RPA@r2SCAN predicts that B2SbAs (No. 156) has an energy difference ΔE with respect to the Cm arrangement having 44% dissimilar-atom pairs of 9.581 meV atom⁻¹.